Simulation summary

| compound | theory | shortest adsorbate-to-substrate C–Ir bond distance [Å] | intramolecular C–H bond length of the adsorbed species [Å] | C–C bond length in the adsorbate [Å] | intramolecular C–F bond length of the adsorbed species [Å] |
|---|---|---|---|---|---|
| CHCF on Ir(111) | rev-vdW-DF2 | 2.00 | 1.09 | 1.41 | 1.35 |